Computed values

Formula & Symmetry & Case & Functional & Remark & Result \\
\hline
PdY & No. 63 & under uniaxial strain of -2.4% in the [010] direction & GGA-PBEsol & - & lowest zone-center optical phonon frequency (negative if imaginary) 94.67 cm⁻¹ \\
PdRhAs & No. 129 & - & HSE & - & incompressibility 171 GPa \\
Zr3C2As & P63/mmc & on the lattice of Ti3C2As & r²SCAN & - & intrinsic resistivity at 300 K 22 μΩ cm \\
InPtTa & No. 216 & - & HLE17 & - & harmonic mean of the directional hole effective masses 0.122 m0 \\
Ga3In2P3As2 & No. 160 & - & r²SCAN & doubtful: two programs disagree under PBEsol & lattice thermal conductivity κ_L along c at 300 K 13.36 W/(m K); lattice thermal conductivity (κ_xx + κ_yy + κ_zz)/3 at 300 K with one isotope per element 20.01 W/(m K) \\
GaNaH2 & No. 63 & - & GGA-PBEsol & - & calculated min. direct gap 1.290 eV \\
RbCsMgCl4 & I4mm & - & GGA-PBEsol & - & G_H 9.98 GPa; aggregate Young's modulus Y (VRH) 25.88 GPa; elastic stiffness c11 42.17 GPa; elastic stiffness c12 11.11 GPa; elastic stiffness c13 11.55 GPa \\
Ag2MgBaTe2F2 & No. 99 & - & r2SCANh & - & calculated min. direct gap 1.270 eV \\
Ni2CoFe6Si3 & No. 44 & - & GGA-PBEsol & - & cell volume per atom 11 Å^3/atom \\
SnSi3 & Cm & - & HSE & - & cell volume per atom 23 Å^3/atom \\
GeSi11 & No. 25 & - & GGA-PBEsol & without LO-TO splitting & highest-frequency Γ mode without LO–TO splitting 504 cm⁻¹ \\
Al4As3Sb & No. 25 & at a pressure of 3 GPa & GGA-PBEsol & without LO-TO splitting & highest-frequency Γ mode without LO–TO splitting 385 cm⁻¹ \\
SnPt5Si & No. 123 & - & r²SCAN & - & crystallographic density D_x 16.72 g/cm^3; average nearest-neighbor distance 2.557 angstrom; lattice parameter along the a axis 3.978 angstrom; lattice constant c 7.045 angstrom; mean distance between the Pt site and its first-shell neighbors 2.697 angstrom \\
Hf2CuAg & Cmm2 & - & GGA-PBEsol & - & electronic density of states near the Fermi level (within about 0.4 eV) 0.512 states/eV per atom; highest phonon frequency at q = 0 for the cell used in the calculation 173.5 cm⁻¹; mixing energy relative to HfCu and HfAg in the P4/nmm structure 15.71 meV atom⁻¹ \\
Pd3La2 & No. 71 & - & r²SCAN & - & cell volume per atom 23 Å^3/atom \\
Mg2GeSiN4 & No. 82 & - & RPA@r2SCAN & - & formation energy -1.0 eV per atom \\